## MoZrN in #129
r2SCAN, quasi-harmonic to first order results
mean linear thermal expansion at 300 K by r2SCAN: 5.9 10⁻⁶/K
mean linear thermal expansion from 300 to 1000 K by r2SCAN: 6.7 10⁻⁶/K
mean Grüneisen parameter at 300 K by r2SCAN: 1.72
thermal pressure coefficient at 300 K by r2SCAN: 4.44 MPa/K

## CeNi2Si3 in I4/mmm
PBEsol results
volume: 15.1 Å³/atom